Formula  System  Method  Remark  (+1/0) charge transition level above the VBM at +2% biaxial strain in the (001) plane [eV]
theta-alumina  magnesium dopant on an aluminum site paired with a magnesium dopant on an aluminum site (Mg_{Al}–Mg_{Al}), lowest-energy structure taken separately for each charge  HSE06  the supercell may bias an open shell's anisotropy; its two charges lie on unlike sites or axes; a charge isn't stable at this strain; not checked against measurements  0.762